a-InGaZnO$_4$, Ga atom (bonded to 4 O; 3.87 Å from the defect) at an O vacancy (charge 0; the missing O was bonded to 1 In and 3 Zn; nearest metals In at 1.5 Å, Zn at 2.0 Å, Zn at 2.1 Å, Zn at 2.2 Å and Ga at 3.9 Å); r²SCAN (remark: not checked against measurements; a learned potential made the glass; with the core hole its sign may differ); initial-state ΔBE(Ga 1s) vs. the Ga mean in the defect-free film 0.41 eV; ΔE$_B$(Ga 1s, initial state) with respect to the same site in the defect-free cell 0.28 eV